Simulation summary

- Sb2Se2Te (space group R3m), Re substituting for Sb (next to 6 Se), 7.14% Re: BEEF-vdW total spin magnetic moment of the cell 2.007 μ_B, maximum atom-resolved spin moment 1.399 μ_B
- 2H delafossite silver aluminium oxide, Se at the Ag position, sublattice concentration 1/8: HSE (remark: doubtful) total spin magnetic moment of the cell 0.500 μ_B, maximum atom-resolved spin moment 0.155 μ_B
- hexagonal Ta<sub>2</sub>RuFe<sub>3</sub> (space group P6<sub>3</sub>/mmc), neutral Ta-on-Ru antisite defect, 36-atom supercell: r²SCAN (remark: doubtful) total spin magnetic moment of the cell 41.29 μ_B
- wolframite-type NiMoO4 (space group P2/c), Sb substituting for Ni, 1 in 4: r²SCAN total spin magnetic moment of the cell 5 μ_B, maximum atom-resolved spin moment 1.596 μ_B
- orthorhombic bismuth metasilicate (space group Cmc2<sub>1</sub>), Ga at the Si position, sublattice concentration 1/4: PBEsol+D3 total spin magnetic moment of the cell 1 μ_B, maximum atom-resolved spin moment 0.189 μ_B
- Ti2WMoTe8 (space group P-6m2), Cr substituting for W, 1 in 4: HSE total spin magnetic moment of the cell 0.034 μ_B, maximum atom-resolved spin moment 3.147 μ_B
- rock-salt strontium monoxide (space group Fm-3m), Hf at the Sr position, sublattice concentration 1/16: vdW-DF-cx (remark: doubtful) total spin magnetic moment of the cell 0.477 μ_B, maximum atom-resolved spin moment 0.042 μ_B
- monoclinic RaCuB<sub>2</sub>O<sub>5</sub> (space group C2), Au at the Cu position, sublattice concentration 1/6: GAM (remark: doubtful: the moment doesn't fit the electron count, so bands are partly filled on this k-mesh) total spin magnetic moment of the cell 4.933 μ_B, maximum atom-resolved spin moment 0.546 μ_B